Computed values

When a neutral H_i center in As3GaIn2 in P3m1 (periodic cell with 24 atoms) is calculated with r2SCAN, the calculated energy separation between the highest filled and lowest empty states is 0.000 eV.

We ran PET-OMAD-S (machine-learned potential) on PdSi2Ti in Pmc21 and found that its B0 is 146 GPa.

We ran PBEsol on Cd substituting for Al in LaYAl2O6 in R32 (1 in 8) and found that its net μ_spin per cell is 0.999 Bohr magnetons and its maximum local spin moment is 0.104 Bohr magnetons.

When CdNa2Se4Sn in C2/m is calculated with PET-OMat-S (machine-learned potential), the V/N is 25.1 A^3/atom.

We ran PBE on the (100) surface of MnP-type PtGe in Pnma (11.5 Å film) (remark: doubtful: it includes the strain energy of another functional's geometry) and found that its surface energy γ is 1.26 J m⁻².

We ran PBEsol on GaMgO4Sc in R3m and found that its elastic stiffness constant C13 is 117.2 GPa, its elastic stiffness constant C33 is 239.8 GPa, its elastic stiffness constant C44 is 73.63 GPa, its Voigt-Reuss-Hill Poisson ratio ν_VRH is 0.320, its polycrystalline longitudinal sound velocity is 7.777 km/s and its polycrystalline transverse sound velocity is 4.001 km/s.

When CGeSi2 in Cm is calculated with PBEsol, the unit-cell edge length a is 11.41 angstrom, the b-axis lattice constant is 3.401 angstrom, the c lattice constant is 6.188 angstrom and the β angle of the conventional unit cell is 99.55 degrees.

We ran PW91 on a neutral Ru vacancy in FeSi-type RuSi in P213 (32-atom cell, Si-rich) (remark: doubtful: it includes the strain energy of another functional's geometry) and found that its defect formation energy is -0.02 eV.

We ran PET-OMAD-S (machine-learned potential) on a neutral V_Hf center in C5Hf2MoZr2 in R-3m (relative to the pure elements, supercell of 30 atoms) and found that its defect formation energy is 7.92 eV.

We ran WC on a (001)-oriented film of Fe (~7 Å thick) and found that its magnetic moment per atom is 2.60 μB per atom.

When a neutral V_O center in IrO2 in P42/mnm (periodic cell with 24 atoms) is calculated with RPBE, the DOS near EF (about ±0.4 eV) is 0.478 states/eV per atom.

We ran PBEsol on ordered TiNiSi0.25Ge0.75 in P-43m and found that its effective mass of electrons is 0.86 mₑ.